Relaxed structures from a DFT study of Si on C's site at the Si core of the basal 30° Shockley partial in SiC (P63mc)

They can include metastable forms and reference structures, such as a clean host or a free molecule. Learned potentials proposed many of the starting structures, and made any amorphous part.

The defect in the dipole's cell (C447Si449, charge +2), relaxed in r2SCAN:
896
Lattice="19.1785 -20.1684 -0.681 18.2296 20.1684 0.7312 0 0 12.3107" pbc="T T T"
C 20.705 -0.313 0.043
Si 17.144 0.312 0.048
C 15.397 -0.331 0.097
Si 11.868 0.264 0.05
C 17.27 -17.958 0.165
Si 20.836 -17.335 0.181
C 20.886 -15.445 0.237
Si 19.115 -14.81 0.244
Si 19.104 -4.732 0.24
C 19.056 -2.835 0.174
C 24.442 -2.803 0.219
Si 15.492 -2.219 0.201
Si 20.817 -2.203 0.158
C 15.552 -15.434 0.26
C 13.806 -12.898 0.347
C 19.14 -12.916 0.28
C 24.502 -12.933 0.31
Si 15.589 -12.284 0.311
Si 20.926 -12.295 0.285
C 15.594 -10.402 0.318
C 20.931 -10.403 0.301
Si 17.371 -9.772 0.299
Si 22.713 -9.774 0.325
C 17.363 -7.879 0.287
C 22.705 -7.872 0.324
Si 15.584 -7.259 0.299
Si 20.918 -7.251 0.291
C 15.564 -5.375 0.276
C 20.898 -5.356 0.257
Si 13.782 -4.755 0.313
Si 24.475 -4.713 0.298
C 13.744 -2.863 0.279
Si 10.25 -2.318 0.337
Si 26.215 -2.151 0.251
C 10.259 -10.383 0.418
C 26.289 -10.414 0.385
Si 12.04 -9.767 0.368
Si 28.072 -9.784 0.45
C 12.035 -7.889 0.353
Si 10.254 -7.28 0.413
Si 26.283 -7.239 0.396
C 10.25 -5.411 0.419
C 26.279 -5.325 0.369
C 28.069 -7.868 0.475
Si 8.479 -4.782 0.493
Si 29.902 -4.713 0.532
C 8.487 -2.906 0.533
C 31.676 -5.354 0.584
C 29.945 -2.804 0.577
Si 4.998 -2.221 0.644
Si 8.666 0.246 0.59
C 3.219 -2.844 0.657
Si 31.767 -2.198 0.661
C 5.072 -0.329 0.742
C 31.919 -0.299 0.778
Si 3.325 0.311 0.767
Si 35.428 0.321 0.808
Si 30.209 0.354 0.82
C 3.424 2.2 0.863
Si 7.05 2.783 0.933
Si 33.748 2.849 0.928
C 8.847 2.112 0.988
C 30.211 2.257 0.973
C 7.09 4.68 0.992
Si 5.304 5.331 0.958
Si 32.025 5.385 1.042
Si 7.113 7.849 1.039
Si 28.506 3.043 1.072
C 28.5 4.873 1.125
Si 10.698 5.29 1.121
C 10.691 7.205 1.123
Si 26.711 5.447 1.235
C 26.708 7.313 1.229
Si 12.473 7.846 1.205
Si 28.49 7.92 1.159
C 12.466 9.748 1.213
Si 24.925 10.409 1.224
C 24.929 12.286 1.219
Si 12.476 12.913 1.242
C 24.99 2.318 1.305
C 12.498 4.68 1.26
C 23.176 4.774 1.331
Si 16.074 5.35 1.332
C 16.052 7.245 1.284
C 21.381 7.274 1.313
Si 17.825 7.879 1.306
Si 23.149 7.91 1.286
C 17.818 9.767 1.291
C 23.149 9.784 1.264
Si 14.25 10.385 1.259
Si 19.595 10.404 1.29
C 14.255 12.288 1.276
C 19.603 12.295 1.295
Si 17.828 12.915 1.302
Si 23.158 12.914 1.266
C 17.852 14.805 1.33
C 23.174 14.794 1.296
Si 16.083 15.436 1.326
Si 21.41 15.433 1.33
Si 25.041 0.461 1.397
C 14.341 2.188 1.43
C 19.705 2.218 1.447
Si 12.523 2.783 1.357
Si 17.912 2.839 1.44
Si 23.202 2.9 1.387
C 17.864 4.727 1.366
Si 21.393 5.389 1.351
C 16.13 17.333 1.379
Si 17.925 17.962 1.401
C 18.003 19.858 1.475
C 18.062 -0.322 1.594
C 23.36 -0.289 1.576
Si 14.451 0.298 1.609
Si 19.803 0.323 1.563
C 19.93 -17.962 1.704
Si 18.17 -17.33 1.717
C 16.397 -2.846 1.741
C 21.743 -2.821 1.72
Si 18.151 -2.211 1.701
Si 23.515 -2.191 1.726
C 12.664 -0.352 1.698
C 18.214 -15.441 1.776
Si 16.45 -14.804 1.803
Si 21.793 -14.819 1.787
C 16.471 -12.913 1.84
C 21.818 -12.921 1.822
Si 18.254 -12.291 1.824
Si 23.607 -12.303 1.847
C 18.26 -10.403 1.836
Si 20.039 -9.772 1.838
C 14.696 -7.879 1.846
C 20.031 -7.875 1.83
Si 18.248 -7.254 1.82
C 18.227 -5.365 1.789
C 23.58 -5.355 1.83
Si 16.441 -4.739 1.798
Si 21.782 -4.725 1.79
C 27.23 -2.784 1.838
Si 12.829 -2.234 1.81
Si 12.929 -12.264 1.899
C 12.93 -10.392 1.897
C 23.609 -10.405 1.87
Si 14.706 -9.767 1.86
Si 25.394 -9.777 1.916
C 25.388 -7.864 1.926
Si 12.915 -7.262 1.881
Si 23.596 -7.252 1.866
C 12.896 -5.378 1.867
Si 11.114 -4.756 1.942
Si 27.209 -4.713 1.902
Si 9.366 -9.766 1.968
C 9.363 -7.894 1.958
Si 7.59 -7.271 2.018
Si 28.974 -7.251 2.03
C 7.598 -5.398 2.042
C 28.989 -5.344 2.044
C 11.068 -2.831 1.95
Si 5.838 -4.747 2.1
Si 32.586 -4.731 2.146
Si 7.665 -2.259 2.114
Si 29.071 -2.176 2.118
C 5.876 -2.856 2.158
C 32.634 -2.828 2.203
Si 2.348 -2.209 2.206
Si 34.439 -2.205 2.246
C 7.826 -0.368 2.192
Si 27.911 0.703 2.181
C 2.418 -0.315 2.283
C 34.533 -0.309 2.337
Si 0.668 0.317 2.3
Si 6.025 0.285 2.271
C 29.403 -0.299 2.363
Si 32.79 0.329 2.36
C 6.124 2.172 2.439
Si 4.344 2.816 2.421
C 32.852 2.219 2.46
Si 31.111 2.874 2.523
C 4.394 4.709 2.48
C 27.66 2.459 2.64
Si 9.781 2.723 2.618
C 9.792 4.641 2.624
C 31.128 4.756 2.586
Si 8.001 5.302 2.556
C 8.009 7.214 2.583
Si 29.382 5.443 2.668
C 29.38 7.309 2.691
Si 9.794 7.838 2.651
C 9.789 9.745 2.678
Si 11.573 10.379 2.743
Si 25.853 2.94 2.826
C 25.827 4.804 2.801
Si 13.394 5.325 2.801
C 13.376 7.227 2.76
C 24.043 7.294 2.823
Si 15.154 7.863 2.811
Si 20.488 7.895 2.848
Si 25.816 7.92 2.775
C 15.145 9.757 2.804
C 20.484 9.777 2.829
C 25.816 9.786 2.755
Si 16.925 10.394 2.827
Si 22.26 10.41 2.808
C 11.576 12.288 2.767
C 16.933 12.291 2.837
C 22.267 12.295 2.808
Si 15.155 12.911 2.824
Si 20.495 12.918 2.835
C 11.607 2.133 2.899
C 15.191 4.712 2.872
C 20.524 4.743 2.903
Si 18.739 5.366 2.897
Si 24.047 5.417 2.852
C 18.719 7.258 2.853
C 15.179 14.806 2.851
C 20.516 14.803 2.863
Si 18.749 15.436 2.879
C 18.793 17.33 2.932
C 17.038 2.206 2.988
C 22.358 2.244 2.954
Si 15.236 2.823 2.958
Si 20.566 2.857 2.97
C 15.406 -0.335 3.142
C 20.711 -0.309 3.125
Si 17.148 0.311 3.104
Si 22.446 0.352 3.091
C 17.271 -17.959 3.247
Si 20.819 -2.202 3.237
Si 20.838 -17.336 3.257
C 15.553 -15.435 3.34
C 20.887 -15.445 3.314
Si 19.116 -14.811 3.321
C 15.565 -5.376 3.35
C 20.899 -5.357 3.334
Si 19.105 -4.731 3.318
C 13.745 -2.867 3.336
C 19.057 -2.834 3.254
C 24.436 -2.843 3.304
Si 15.492 -2.223 3.266
Si 26.284 -0.242 3.27
Si 11.792 0.253 3.299
C 13.807 -12.901 3.426
C 19.141 -12.916 3.357
C 24.499 -12.93 3.388
Si 15.589 -12.285 3.388
Si 20.926 -12.295 3.362
C 15.594 -10.403 3.392
C 20.932 -10.403 3.379
Si 12.039 -9.768 3.444
Si 17.371 -9.772 3.375
Si 22.713 -9.775 3.403
C 12.035 -7.89 3.43
C 17.363 -7.88 3.363
C 22.706 -7.872 3.403
Si 15.584 -7.26 3.376
Si 20.918 -7.252 3.369
Si 13.784 -4.757 3.385
Si 24.46 -4.743 3.376
Si 26.283 -2.425 3.403
C 10.258 -10.385 3.499
C 26.289 -10.415 3.463
Si 28.073 -9.787 3.528
Si 10.254 -7.282 3.482
Si 26.287 -7.241 3.476
C 10.249 -5.414 3.49
C 26.288 -5.32 3.452
C 28.071 -7.872 3.553
Si 8.477 -4.788 3.581
Si 29.899 -4.728 3.615
C 8.475 -2.916 3.643
Si 10.23 -2.316 3.597
C 31.676 -5.359 3.664
C 3.219 -2.844 3.728
C 29.94 -2.822 3.669
Si 5 -2.221 3.713
Si 31.763 -2.201 3.751
C 5.082 -0.328 3.785
Si 3.329 0.31 3.824
Si 8.594 0.261 3.838
C 31.902 -0.304 3.896
Si 30.179 0.347 3.931
Si 35.428 0.319 3.895
C 3.427 2.199 3.938
Si 7.036 2.798 4.018
Si 33.748 2.847 4.01
Si 5.3 5.336 4.036
C 8.812 2.135 4.084
C 30.223 2.24 4.066
C 7.082 4.69 4.071
Si 32.025 5.382 4.122
Si 7.112 7.848 4.117
C 10.219 -0.507 4.16
Si 28.513 2.976 4.177
C 28.494 4.827 4.225
Si 10.7 5.29 4.195
C 10.692 7.205 4.199
Si 28.49 7.917 4.242
C 12.504 4.685 4.331
Si 26.714 5.436 4.316
C 26.711 7.305 4.306
Si 12.474 7.844 4.282
C 12.467 9.745 4.291
C 23.149 9.783 4.342
Si 14.251 10.383 4.337
Si 24.925 10.409 4.302
C 24.929 12.286 4.296
Si 12.478 12.909 4.32
Si 23.158 12.914 4.342
C 24.958 2.329 4.439
Si 12.536 2.793 4.429
C 17.863 4.726 4.444
C 23.169 4.782 4.41
Si 16.072 5.348 4.41
Si 21.39 5.393 4.428
C 16.051 7.244 4.363
C 21.38 7.277 4.39
Si 17.825 7.878 4.384
Si 23.15 7.909 4.364
C 17.817 9.766 4.369
Si 19.595 10.404 4.369
C 14.256 12.286 4.354
C 19.603 12.295 4.374
Si 17.828 12.915 4.381
C 17.852 14.805 4.409
C 23.174 14.795 4.369
Si 16.083 15.434 4.405
Si 21.41 15.433 4.405
C 14.358 2.19 4.502
C 19.703 2.217 4.525
Si 17.909 2.838 4.518
Si 23.186 2.912 4.475
C 16.131 17.332 4.461
Si 17.925 17.962 4.482
Si 19.793 0.323 4.642
C 18.003 19.857 4.56
C 18.044 -0.321 4.673
C 23.311 -0.303 4.682
Si 14.536 0.297 4.671
C 19.934 -17.962 4.782
Si 18.173 -17.33 4.796
C 16.386 -2.843 4.819
C 21.737 -2.826 4.798
Si 18.143 -2.211 4.778
Si 23.507 -2.203 4.808
C 12.848 -0.368 4.755
Si 24.944 0.488 4.818
C 18.217 -15.441 4.854
Si 16.452 -14.803 4.881
Si 21.791 -14.815 4.865
C 16.471 -12.912 4.918
C 21.817 -12.918 4.9
Si 18.254 -12.29 4.902
Si 23.606 -12.303 4.926
C 18.26 -10.403 4.913
C 23.609 -10.405 4.949
Si 14.709 -9.774 4.938
Si 20.039 -9.772 4.916
C 14.707 -7.893 4.923
C 20.031 -7.874 4.908
Si 18.246 -7.255 4.898
C 12.929 -5.417 4.944
C 18.224 -5.365 4.866
C 23.58 -5.355 4.919
Si 16.436 -4.738 4.876
Si 21.78 -4.728 4.87
Si 12.874 -2.261 4.884
Si 12.928 -12.269 4.978
C 12.929 -10.395 4.975
Si 9.366 -9.762 5.046
Si 25.394 -9.778 4.994
C 9.366 -7.886 5.036
C 25.389 -7.865 5.005
Si 12.932 -7.283 4.958
Si 23.596 -7.253 4.95
Si 11.155 -4.835 5.016
Si 27.204 -4.742 5.033
C 11.169 -3.008 5.02
C 27.225 -2.84 5.003
Si 7.588 -7.272 5.097
Si 28.975 -7.259 5.111
C 7.59 -5.402 5.122
C 28.989 -5.357 5.128
Si 5.829 -4.753 5.179
Si 32.586 -4.734 5.226
C 5.843 -2.869 5.237
Si 7.602 -2.251 5.195
Si 29.037 -2.202 5.196
C 32.634 -2.834 5.286
Si 2.356 -2.209 5.284
Si 34.437 -2.207 5.327
C 7.615 -0.359 5.292
C 2.438 -0.315 5.359
C 29.163 -0.289 5.398
C 34.528 -0.31 5.423
Si 0.678 0.316 5.379
Si 5.929 0.301 5.362
Si 32.783 0.328 5.444
Si 27.504 0.502 5.429
C 6.1 2.186 5.519
C 32.853 2.217 5.544
Si 4.334 2.828 5.501
Si 31.114 2.871 5.6
C 4.388 4.716 5.558
Si 8.003 5.302 5.633
C 27.585 2.322 5.707
Si 9.799 2.736 5.686
C 9.797 4.648 5.701
C 31.129 4.752 5.666
Si 29.377 5.426 5.749
C 8.009 7.214 5.661
Si 9.794 7.837 5.729
C 13.375 7.224 5.839
C 29.378 7.296 5.771
C 9.79 9.744 5.757
C 25.817 9.785 5.833
Si 11.574 10.377 5.821
C 11.577 12.285 5.845
C 10.244 -0.516 5.899
Si 25.833 2.967 5.921
C 25.828 4.816 5.883
Si 13.392 5.322 5.882
Si 24.045 5.418 5.931
C 18.72 7.258 5.93
C 24.043 7.294 5.901
Si 15.153 7.862 5.889
Si 20.489 7.894 5.927
Si 25.818 7.916 5.853
C 15.144 9.756 5.883
C 20.485 9.776 5.907
Si 16.925 10.393 5.905
Si 22.26 10.41 5.886
C 16.932 12.29 5.915
C 22.268 12.296 5.885
Si 15.155 12.909 5.902
Si 20.495 12.918 5.913
C 15.179 14.804 5.93
C 20.518 14.804 5.941
C 11.638 2.152 5.959
C 22.347 2.235 6.036
Si 15.232 2.822 6.038
C 15.189 4.711 5.953
C 20.524 4.742 5.981
Si 18.739 5.366 5.975
Si 18.751 15.436 5.957
C 18.797 17.33 6.011
C 17.035 2.206 6.07
Si 20.561 2.856 6.051
C 20.69 -0.315 6.212
Si 11.868 0.264 6.205
Si 17.142 0.312 6.202
Si 22.415 0.341 6.192
C 17.272 -17.958 6.325
Si 20.838 -17.334 6.336
C 19.052 -2.837 6.33
Si 20.812 -2.206 6.315
C 15.396 -0.331 6.252
C 26.04 -0.263 6.277
C 15.555 -15.434 6.418
C 20.887 -15.445 6.392
Si 19.117 -14.81 6.399
C 19.141 -12.915 6.435
Si 20.927 -12.295 6.44
C 17.363 -7.88 6.442
Si 20.918 -7.252 6.448
C 15.564 -5.376 6.431
C 20.897 -5.357 6.413
Si 19.103 -4.733 6.396
C 13.743 -2.863 6.434
C 24.444 -2.807 6.379
Si 15.491 -2.22 6.356
Si 26.225 -2.175 6.432
C 13.809 -12.902 6.503
C 24.501 -12.934 6.466
Si 15.59 -12.284 6.466
C 15.593 -10.403 6.473
C 20.932 -10.403 6.457
C 26.288 -10.415 6.542
Si 12.038 -9.768 6.523
Si 17.371 -9.772 6.454
Si 22.713 -9.774 6.482
C 12.034 -7.89 6.508
C 22.705 -7.872 6.484
Si 15.583 -7.26 6.454
C 26.275 -5.342 6.545
Si 13.782 -4.755 6.468
Si 24.475 -4.72 6.456
Si 10.25 -2.317 6.492
C 10.258 -10.385 6.574
Si 28.073 -9.787 6.607
C 28.069 -7.873 6.633
Si 10.254 -7.28 6.568
Si 26.282 -7.248 6.562
C 10.25 -5.411 6.574
Si 8.48 -4.782 6.648
C 31.673 -5.357 6.743
Si 29.898 -4.722 6.693
C 8.487 -2.906 6.688
C 29.933 -2.808 6.744
Si 8.666 0.246 6.745
C 3.22 -2.845 6.812
Si 4.999 -2.221 6.799
Si 31.75 -2.2 6.823
C 5.074 -0.329 6.897
C 31.833 -0.298 6.95
Si 3.327 0.311 6.922
Si 35.427 0.32 6.97
Si 30.095 0.363 6.975
C 3.425 2.2 7.019
C 8.847 2.112 7.143
C 30.2 2.238 7.132
Si 7.05 2.783 7.089
Si 33.749 2.849 7.087
C 7.09 4.68 7.147
Si 5.304 5.331 7.113
Si 28.483 2.921 7.239
Si 32.027 5.381 7.198
Si 7.112 7.848 7.195
C 28.475 4.785 7.293
Si 10.698 5.29 7.277
C 10.691 7.205 7.279
Si 28.489 7.917 7.317
C 12.498 4.68 7.416
Si 26.711 5.434 7.396
C 16.052 7.245 7.44
C 26.712 7.303 7.386
Si 12.473 7.845 7.361
Si 23.15 7.908 7.442
C 12.466 9.746 7.371
C 17.818 9.766 7.447
C 23.149 9.782 7.42
Si 14.25 10.384 7.415
Si 19.595 10.403 7.447
Si 24.925 10.408 7.379
C 14.255 12.287 7.432
C 24.928 12.285 7.374
Si 12.475 12.91 7.398
Si 23.158 12.914 7.421
C 24.99 2.271 7.493
Si 12.523 2.783 7.513
Si 23.204 2.882 7.549
C 17.863 4.727 7.522
C 23.179 4.762 7.486
Si 16.073 5.35 7.488
Si 21.396 5.383 7.506
C 21.383 7.271 7.468
Si 17.825 7.878 7.462
C 19.603 12.295 7.451
Si 17.828 12.915 7.458
C 17.852 14.804 7.486
C 23.174 14.794 7.451
Si 16.083 15.434 7.483
Si 21.411 15.432 7.486
C 16.132 17.331 7.538
C 14.341 2.188 7.585
C 19.7 2.217 7.604
Si 17.909 2.84 7.596
Si 17.925 17.962 7.558
C 18.003 19.857 7.635
C 23.37 -0.293 7.745
Si 19.789 0.323 7.725
Si 25.092 0.391 7.713
C 18.053 -0.323 7.751
Si 14.45 0.297 7.764
C 19.932 -17.961 7.859
Si 18.173 -17.328 7.872
C 18.217 -15.44 7.931
Si 21.794 -14.819 7.942
C 18.226 -5.366 7.945
Si 21.781 -4.725 7.947
C 16.394 -2.847 7.896
C 21.735 -2.823 7.875
Si 18.147 -2.212 7.856
Si 23.503 -2.191 7.883
C 12.664 -0.353 7.854
Si 16.453 -14.801 7.957
C 16.473 -12.912 7.995
C 21.818 -12.921 7.977
Si 18.255 -12.29 7.979
Si 23.607 -12.304 8.003
C 18.26 -10.402 7.991
C 23.609 -10.406 8.026
Si 14.704 -9.769 8.015
Si 20.039 -9.772 7.993
C 14.696 -7.88 8.001
C 20.031 -7.875 7.986
Si 12.915 -7.262 8.035
Si 18.248 -7.255 7.976
Si 23.596 -7.246 8.027
C 12.896 -5.378 8.022
C 23.582 -5.343 7.993
Si 16.44 -4.74 7.953
C 27.191 -2.751 8.022
Si 12.828 -2.234 7.965
Si 12.927 -12.27 8.051
C 12.928 -10.396 8.052
Si 9.364 -9.765 8.122
Si 25.392 -9.779 8.074
C 9.363 -7.894 8.112
C 25.385 -7.867 8.088
Si 11.114 -4.755 8.097
Si 27.185 -4.693 8.083
C 11.068 -2.831 8.106
Si 7.589 -7.27 8.173
Si 28.967 -7.244 8.188
C 7.598 -5.398 8.197
C 28.974 -5.33 8.203
Si 5.839 -4.747 8.256
Si 32.584 -4.73 8.302
C 5.876 -2.855 8.313
Si 7.666 -2.259 8.269
Si 29.02 -2.191 8.271
C 7.827 -0.368 8.348
C 32.629 -2.827 8.358
Si 2.35 -2.209 8.361
Si 34.434 -2.205 8.4
C 2.42 -0.315 8.438
Si 6.026 0.285 8.427
C 29.15 -0.278 8.485
C 34.509 -0.307 8.489
Si 0.672 0.318 8.455
Si 32.756 0.332 8.505
C 6.125 2.172 8.595
C 32.842 2.22 8.614
Si 4.345 2.816 8.576
C 4.394 4.709 8.635
Si 31.102 2.872 8.674
C 31.126 4.753 8.738
Si 8.001 5.301 8.711
C 8.009 7.214 8.739
C 27.587 2.331 8.822
Si 9.78 2.723 8.774
C 9.792 4.641 8.78
Si 29.373 5.419 8.814
C 29.376 7.292 8.838
Si 9.794 7.838 8.808
C 9.789 9.745 8.835
Si 27.598 0.535 8.864
C 13.376 7.227 8.916
Si 25.816 7.918 8.929
C 25.815 9.785 8.909
Si 11.571 10.381 8.899
C 11.571 12.293 8.923
Si 25.82 2.944 8.998
C 15.191 4.712 9.028
C 25.826 4.801 8.957
Si 13.394 5.325 8.957
Si 24.046 5.412 9.008
C 18.72 7.257 9.008
C 24.043 7.29 8.978
Si 15.153 7.864 8.967
Si 20.49 7.891 9.004
C 15.144 9.757 8.961
C 20.485 9.774 8.984
Si 16.925 10.394 8.983
Si 22.26 10.41 8.963
C 16.932 12.291 8.993
C 22.267 12.294 8.963
Si 15.154 12.911 8.98
Si 20.495 12.918 8.99
C 15.177 14.806 9.007
C 20.517 14.803 9.019
Si 18.751 15.435 9.034
C 11.607 2.133 9.055
C 17.036 2.206 9.144
C 22.351 2.234 9.109
Si 15.235 2.823 9.114
Si 20.565 2.854 9.126
C 20.526 4.74 9.058
Si 18.74 5.365 9.052
C 18.795 17.329 9.087
Si 22.438 0.341 9.249
C 15.403 -0.335 9.298
C 20.701 -0.312 9.278
C 26.049 -0.267 9.285
Si 17.143 0.311 9.261
C 17.27 -17.957 9.397
Si 20.839 -17.335 9.412
C 19.052 -2.835 9.409
Si 15.491 -2.223 9.422
Si 20.812 -2.202 9.392
C 15.554 -15.432 9.491
C 20.888 -15.445 9.47
Si 19.117 -14.81 9.477
C 19.141 -12.915 9.513
C 24.5 -12.931 9.543
Si 15.59 -12.284 9.541
Si 20.927 -12.294 9.518
C 15.594 -10.402 9.547
C 20.932 -10.402 9.535
Si 17.371 -9.772 9.531
C 17.363 -7.88 9.518
Si 15.584 -7.26 9.531
Si 20.917 -7.25 9.525
C 15.564 -5.376 9.505
C 20.897 -5.356 9.491
Si 13.783 -4.757 9.541
Si 19.103 -4.732 9.474
Si 24.474 -4.709 9.533
C 13.744 -2.867 9.491
C 24.445 -2.797 9.455
Si 26.23 -2.169 9.502
Si 11.792 0.253 9.454
C 13.808 -12.899 9.578
C 10.258 -10.382 9.649
C 26.289 -10.415 9.62
Si 12.039 -9.767 9.598
Si 22.713 -9.773 9.559
C 12.035 -7.889 9.585
C 22.705 -7.869 9.56
Si 10.254 -7.281 9.636
Si 26.284 -7.234 9.634
C 10.249 -5.413 9.645
C 26.279 -5.315 9.611
Si 28.072 -9.783 9.684
C 28.067 -7.866 9.71
Si 8.477 -4.788 9.737
C 31.67 -5.351 9.819
Si 29.893 -4.71 9.769
C 8.475 -2.916 9.799
C 29.925 -2.796 9.817
Si 10.23 -2.316 9.753
C 3.22 -2.844 9.884
Si 5 -2.221 9.868
Si 31.747 -2.197 9.898
C 5.083 -0.328 9.941
C 31.841 -0.295 10.026
Si 3.331 0.31 9.979
Si 8.594 0.26 9.994
Si 35.428 0.322 10.038
Si 30.113 0.375 10.094
C 3.428 2.199 10.093
C 8.812 2.135 10.239
C 30.199 2.254 10.212
Si 7.036 2.798 10.174
Si 33.747 2.852 10.158
C 7.082 4.69 10.227
Si 5.3 5.336 10.192
C 10.219 -0.507 10.316
Si 28.485 2.963 10.347
Si 32.026 5.385 10.272
Si 7.112 7.848 10.272
C 28.484 4.817 10.366
Si 10.7 5.29 10.351
C 10.692 7.205 10.355
Si 12.473 7.846 10.438
Si 28.489 7.921 10.388
C 12.466 9.748 10.447
C 12.504 4.685 10.487
Si 26.711 5.442 10.468
C 16.052 7.244 10.518
C 21.383 7.271 10.545
C 26.711 7.309 10.46
Si 17.825 7.878 10.539
Si 23.15 7.909 10.518
C 17.818 9.766 10.524
C 23.149 9.783 10.496
Si 14.249 10.386 10.492
Si 19.595 10.403 10.524
Si 24.925 10.409 10.456
C 14.253 12.289 10.509
C 19.603 12.294 10.529
C 24.929 12.287 10.451
Si 12.473 12.915 10.475
Si 17.828 12.915 10.536
Si 23.158 12.914 10.497
C 23.174 14.795 10.524
C 24.985 2.269 10.563
Si 12.536 2.793 10.585
Si 23.205 2.882 10.623
C 17.863 4.726 10.599
C 23.179 4.763 10.564
Si 16.073 5.348 10.566
Si 21.396 5.383 10.583
C 17.853 14.805 10.564
Si 16.084 15.435 10.559
Si 21.411 15.433 10.561
C 16.132 17.332 10.612
Si 17.925 17.962 10.634
Si 25.076 0.383 10.739
C 14.357 2.19 10.658
C 19.701 2.217 10.681
Si 17.909 2.837 10.674
C 18.002 19.858 10.708
C 18.043 -0.321 10.829
C 23.355 -0.291 10.797
Si 14.535 0.297 10.827
Si 19.791 0.322 10.796
C 19.933 -17.962 10.936
Si 18.172 -17.329 10.948
Si 18.143 -2.211 10.934
C 12.848 -0.368 10.911
C 18.216 -15.441 11.008
Si 16.451 -14.802 11.035
Si 21.79 -14.815 11.021
C 18.224 -5.365 11.022
Si 16.436 -4.738 11.032
Si 21.781 -4.724 11.024
C 16.385 -2.843 10.974
C 21.735 -2.823 10.95
Si 12.874 -2.261 11.04
Si 23.5 -2.185 10.956
C 16.471 -12.911 11.073
C 21.817 -12.918 11.055
Si 12.93 -12.262 11.128
Si 18.254 -12.29 11.057
Si 23.606 -12.303 11.081
C 12.931 -10.39 11.13
C 18.26 -10.402 11.068
C 23.609 -10.405 11.103
Si 14.711 -9.772 11.093
Si 20.039 -9.772 11.071
Si 25.393 -9.777 11.149
C 14.707 -7.891 11.079
C 20.03 -7.874 11.064
Si 12.932 -7.282 11.113
Si 18.246 -7.254 11.053
Si 23.596 -7.244 11.102
C 12.929 -5.417 11.1
C 23.582 -5.342 11.069
C 27.196 -2.741 11.095
Si 9.367 -9.762 11.2
C 9.366 -7.886 11.191
C 25.386 -7.863 11.16
Si 11.155 -4.835 11.172
Si 27.189 -4.682 11.157
C 11.169 -3.008 11.176
Si 7.588 -7.272 11.252
Si 28.967 -7.24 11.264
C 7.59 -5.402 11.277
C 28.975 -5.327 11.279
Si 5.829 -4.753 11.334
Si 32.586 -4.73 11.377
C 5.843 -2.869 11.393
C 32.635 -2.828 11.428
Si 7.602 -2.251 11.351
Si 2.356 -2.209 11.438
Si 29.027 -2.165 11.356
C 7.615 -0.359 11.448
Si 34.438 -2.204 11.473
C 2.437 -0.314 11.513
Si 0.677 0.316 11.53
Si 5.929 0.301 11.518
C 29.175 -0.26 11.586
C 34.531 -0.307 11.556
Si 32.79 0.336 11.573
C 6.1 2.186 11.675
C 32.85 2.224 11.687
Si 4.334 2.828 11.656
Si 31.111 2.882 11.749
C 4.388 4.716 11.714
Si 9.799 2.736 11.841
C 31.129 4.762 11.813
Si 8.003 5.303 11.788
C 8.009 7.214 11.816
C 27.591 2.41 11.882
C 9.797 4.648 11.856
Si 29.383 5.451 11.884
C 29.381 7.314 11.912
Si 9.794 7.838 11.885
C 9.789 9.746 11.912
Si 25.835 2.974 12.044
C 25.823 4.825 12.027
Si 13.392 5.322 12.037
C 13.375 7.225 11.994
Si 15.153 7.863 12.044
Si 25.816 7.921 12.006
C 15.144 9.757 12.037
C 25.816 9.788 11.986
Si 11.571 10.383 11.976
Si 22.26 10.41 12.041
C 11.571 12.295 12
C 22.268 12.296 12.04
C 10.244 -0.516 12.055
C 11.638 2.152 12.114
C 15.19 4.711 12.108
C 20.526 4.741 12.136
Si 18.74 5.365 12.129
Si 24.044 5.422 12.083
C 18.721 7.258 12.085
C 24.041 7.297 12.055
Si 20.49 7.893 12.081
C 20.485 9.775 12.062
Si 16.925 10.394 12.06
C 16.932 12.291 12.07
Si 15.154 12.911 12.057
Si 20.496 12.919 12.067
C 15.179 14.806 12.083
C 20.518 14.804 12.096
Si 18.751 15.436 12.111
Si 27.624 0.585 12.21
C 17.035 2.206 12.226
C 22.354 2.236 12.186
Si 15.233 2.822 12.194
Si 20.566 2.855 12.203
C 18.797 17.331 12.164
C 25.979 -0.265 12.257
Si 22.439 0.342 12.311
